{"compound": "hafnium oxide (HfO₂)", "space_group": "Pca2₁, orthorhombic", "system": "polar orthorhombic, axes b < c < a, shear on the (110) plane along [001], other stress components relaxed", "method": "DFT (PBEsol)", "true shear stress at a shear strain of 1.4% [GPa]": 1.32, "true shear stress at a shear strain of 3.5% [GPa]": 3.26, "true shear stress at a shear strain of 5.2% [GPa]": 4.79, "true shear stress at a shear strain of 6.1% [GPa]": 5.51, "true shear stress at a shear strain of 7% [GPa]": 6.19, "true shear stress at a shear strain of 8.8% [GPa]": 7.28}
{"compound": "clean TiN(100)", "system": "one impact of a neutral 25 eV H atom, impinging along the normal, 0.1 Å from the highest Ti atom, its line 0.10 Å from an Ti 0.2 Å down and 0.10 Å from an N 2.2 Å down, 0 K slab, depth counted downward from the host's highest atom, negative above it", "method": "r2SCAN molecular dynamics", "remark": "the pseudopotentials make the closest collision's repulsion too high; one trajectory, not a mean; leaves out the loss to the electrons, which may be larger", "projectile depth d(t = 5.5 fs) [Å]": -1.51, "projectile depth d(t = 6.4 fs) [Å]": -2.10}
{"compound": "(100)-oriented Si₀.₅Ge₀.₅ (2×1 surface reconstruction, termination of 1 Cl/dimer atom)", "system": "one impact of a neutral 35 eV Ar atom, θ_in = 0°, aimed 0.1 Å from the midpoint of the largest gap between the top atoms, along a line 1.85 Å from Ge 1.2 Å deeper than the top and 0.23 Å from Ge 2.5 Å deeper than the top, surface at 0 K", "method": "RPBE on r2SCAN geometries", "remark": "not checked against measurements; the slab is thin for this impact; one trajectory, not a mean", "net energy change of the relaxed slab plus any departed species at rest, relative to the pristine slab and the free projectile [eV]": 6.03}
{"compound": "SiH₂Cl₂* → SiH₂Cl* + Cl* on the Si-terminated NiSi₂(111) surface with 1.7 PF₃/nm² preadsorbed", "system": "surface cell area 1.15 nm²", "method": "harmonic transition-state theory on optB88-vdW//rev-vdW-DF2", "remark": "the same calculation in rev-vdW-DF2 missed its lab check on clean surfaces' barriers; any barrier to entering the layer is left out; only an estimate, as no saddle converged", "log10 of the unblocked reaction probability per gas-surface encounter at 300 °C (no blocking by the layer)": -3.6}
{"compound": "adatom of Cl on free-standing monolayer ZrNCl (β)", "method": "r2SCAN+rVV10", "remark": "a further charge may be stable", "stable charge state at midgap Fermi level [e]": 0.00}
{"compound": "amorphous indium gallium zinc oxide with an atomic ratio of In:Ga:Zn = 1:2:1", "system": "O atom (bonded to 1 In, 2 Ga and 1 Zn at 1.88 to 2.46 Å), defect-free, melt-quenched sample 5", "method": "DFT (r2SCAN)", "remark": "such values missed their lab check; a learned potential made the glass", "C_Q(¹⁷O) [MHz]": -2.15, "EFG asymmetry parameter η": 0.31}
{"compound": "carbon (C)", "space_group": "Fd3̄m, cubic", "system": "substitutional Ni impurity (Ni_{C}), charge -1, spin 3/2, about Td symmetry, nucleus: C with 4 C at 1.52 to 1.55 Å, 3.92 Å from the atom with the most spin, mean of 12 alike", "method": "PBEsol on HSE06 geometries", "carbon-13 contact hyperfine coupling [MHz]": 8.79, "¹³C anisotropic hyperfine parameter b (A∥ = a + 2b) [MHz]": 1.11, "∫(ρ↑ − ρ↓) dV over the atom's Voronoi cell [electrons]": 0.025}
{"compound": "hydroxylated monoclinic ZrO2(-111), with 4.5 bridging OH per nm²", "system": "C atom (bonded to 2 F and C, and to O of the surface) of intact adsorbed hexafluorobutadiene, coverage 0.75 per nm²", "method": "HSE06 ΔSCF on r2SCAN+rVV10 geometries", "remark": "its lab check passed, but had no case like this", "C 1s core-level binding energy (CLBE, from the surface's pre-adsorption vacuum level, aligned to one measured peak) [eV]": 295.87}
{"compound": "an interstitial O2 molecule in amorphous In-Ga-Zn oxide (In:Ga:Zn = 2:1:2)", "method": "hybrid DFT (HSE06)", "remark": "a learned potential made the glass; not checked against measurements; it may sooner change its charge at most sites; a lower hop is often missed; one hop doesn't show how mobile it is; the sites that gave a value needn't be typical", "standard deviation across sites adjoining voids of the lowest barrier height ΔE‡ for one-step relocation of O₂ (net charge 0) [eV]": 0.67}
{"compound": "individual Ti atom on an uncovered MgO(100) substrate", "method": "rev-vdW-DF2", "remark": "the same calculation in r2SCAN+rVV10 missed its lab check on barriers", "lowest-barrier direction's hop activation energy [eV]": 0.672}
{"compound": "ordered Hf₀.₅Zr₀.₅O₂", "space_group": "Pc, monoclinic", "system": "pair made of H in an interstitial position and a Ta substitutional on Hf (Hᵢ–Ta_{Hf}), total magnetic moment 1 μB for q = +1 and 0 μB for q = 0, metastable configuration at q = +1", "method": "DFT (r2SCAN)", "remark": "one charge is never the lowest (negative U); one vibration describes it poorly; from an extrapolated curve; such barriers missed their lab check, and real ones can be far lower", "classical thermal barrier for electron capture from the 1D configuration-coordinate model, starting charge state +1 [eV]": 0.15, "Marcus barrier for electron capture in charge state +1 [eV]": 0.00}
{"compound": "grain boundary diffusion of Co in bcc Nb along the Σ5(310)[001] symmetric tilt boundary", "method": "DFT (PBEsol)", "remark": "the same calculation in r2SCAN missed its lab check", "energy of substitutional Co paired with an Nb-site vacancy, relative to the lowest-energy Co state there [eV]": 0.62}
{"compound": "SiH₂Cl₂* → SiHCl₂* + H* on the Si-terminated NbSi₂(101̄2) surface with 7.8 CH₃/nm² preadsorbed", "system": "surface cell area 1.53 nm²", "method": "RPBE//rev-vdW-DF2", "remark": "not checked against measurements; the surface itself rearranges; it may split as it lands; may include a further rebuilding of the surface", "ΔE_r (each adsorbed species calculated separately) [eV]": 0.21}
{"compound": "wurtzite aluminum nitride", "system": "pair made of a Ti substitutional on Al and a Hf substitutional on Al (Ti_{Al}–Hf_{Al}), charge +1, spin 1/2, about Cs symmetry, nucleus: Hf with 5 N at 2.01 to 2.90 Å, part of the defect, 3.15 Å from the atom with the most spin", "method": "hybrid DFT (HSE06)", "remark": "hardly checked against measurements for such a metal; the isotropic part lacks core polarization", "¹⁷⁷Hf A-tensor eigenvalue of smallest magnitude [MHz]": -1.54, "intermediate-magnitude principal value of the ¹⁷⁷Hf hyperfine tensor [MHz]": -6.13, "largest-magnitude principal value of the ¹⁷⁷Hf hyperfine tensor [MHz]": -6.26}
{"compound": "amorphous Al₂O₃ with one added Fe atom", "system": "Fermi level at the middle of the band gap", "method": "DFT (r2SCAN)", "remark": "not checked against measurements; a learned potential made the glass", "ground-state charge state [e]": 2}
{"compound": "TiN(001)/m-HfO₂(010)/TiN(001) stack with 3.7 extra O atoms per nm²", "system": "added Si atom (bonded to 4 O at 1.61 to 1.69 Å; 3.6 Å into the monoclinic HfO2(010) from the electrode's outer plane) at Si on Hf's site (3.6 Å into the monoclinic HfO2(010) from the electrode's outer plane) in a stack", "method": "DFT (r2SCAN)", "remark": "one small model of the interface; includes a wider rearrangement of the stack", "ground-state atoms-in-molecules (AIM) charge on Si [e]": 3.31, "core-hole-induced increase in on-site electron occupation for bands within about 1 eV of E_F": 0.01}
{"compound": "molybdenum disulfide (MoS₂)", "system": "PKA on the Mo sublattice, 2H form, one trajectory with 15.7 eV transferred to an atom bound to 6 sulfur atoms, supercell of 150 atoms at 0 K on the r2SCAN+rVV10 lattice, initial momentum approx. 3° off [0001] and 48° off the direction toward a bonded neighbour, its line passing 0.2 Å from the S site 4.7 Å further on", "method": "r2SCAN molecular dynamics", "residual Mo vacancy count": 1, "residual S vacancy count": 0.00, "number of surviving interstitials, off-site atoms and antisites": 1, "N_repl (same-species replacements)": 0.00, "final displacement of the primary knock-on atom [Å]": 2.3}
{"compound": "the gas-phase dissociative electron attachment e⁻ + AsH(OiPr)2 → AsH(OiPr)⁻ + OiPr", "method": "ωB97M-V//ωB97X-D3(BJ)", "remark": "not checked against measurements", "thermochemical reaction threshold ΔE(0 K) [eV]": 2.10}
{"compound": "reaction RhF6(g) + (CH3)3CNH2(g) → Rh(s) + CH3CCH(g) + HCN(g) + 6 HF(g)", "method": "CCSD(T) with measured sublimation enthalpies", "298 K reaction enthalpy [eV]": -6.14}
{"compound": "amorphous InGaZnO₄ with a low mass density of 5.53 g cm⁻³", "system": "Ga atom (bonded to 5 O; 2.34 Å from the defect) at interstitial H (charge +1; as a hydroxyl; nearest metals Ga at 2.3 Å, Zn at 2.4 Å, Zn at 2.5 Å, Zn at 2.5 Å and Ga at 2.9 Å)", "method": "LAK on r2SCAN geometries", "remark": "such values missed their lab check; a learned potential made the glass", "⁷¹Ga QCC (C_Q) [MHz]": 14.8}
{"compound": "amorphous WSi₂ with one added Be atom", "system": "starting positions at the largest voids, after relaxation, mean over sites", "method": "PBEsol on r2SCAN geometries", "remark": "the same calculation in r2SCAN missed its lab check; a learned potential made the glass; the glass settled further at some sites; single hops understate the barrier to diffusion", "migration barrier of the lowest-energy single hop, relative to its starting site [eV]": 0.69, "solution energy at the transition state of the lowest-barrier hop (bulk Be reference) [eV]": 0.56}
{"compound": "amorphous indium gallium zinc oxide with an atomic ratio of In:Ga:Zn = 1:3:2", "system": "O atom (bonded to 1 Ga and 3 Zn at 1.89 to 2.35 Å), defect-free, melt-quenched sample 6", "method": "DFT (r2SCAN)", "remark": "such values missed their lab check; a learned potential made the glass", "C_Q(¹⁷O) [MHz]": 3.46, "EFG asymmetry parameter η": 0.12}
{"compound": "SiH₂Cl on TaSi₂(101̄2) with Si termination and an Br precoverage of 7.9 per nm²", "system": "surface cell area 1.53 nm²", "method": "RPBE//rev-vdW-DF2", "remark": "the same calculation in rev-vdW-DF2 missed its lab check on clean surfaces; the surface itself rearranges; the layer rearranges into a higher form than its reference, and a lower one may exist; an adsorbed state may be short-lived; the layer has a lower arrangement that the search missed; may include a further rebuilding of the surface", "energy of formation from SiH₄(g), HCl(g) and H₂(g) [eV]": 0.45, "shift in adsorption energy vs. the clean surface (positive if weaker) [eV]": 1.44}
{"compound": "hydroxylated wurtzite ZnO(10-10), with 3.0 terminal OH, 3.0 bridging OH and 3.0 H2O per nm²", "system": "reaction O-H* + SiCl4 → O-SiCl3* + HCl (first ligand exchange), 1.34 nm² cell", "method": "HSE06-D3(BJ)//r2SCAN+rVV10", "remark": "r2SCAN+rVV10 missed its lab check on barriers; a barrierless path may exist; a higher saddle may lie on the way; a lower path may exist; the saddle covers only part of the step", "activation energy from an intermediate [eV]": 1.93, "ΔE‡ measured from the infinitely separated reactants [eV]": 0.34, "backward barrier from an intermediate [eV]": 1.43}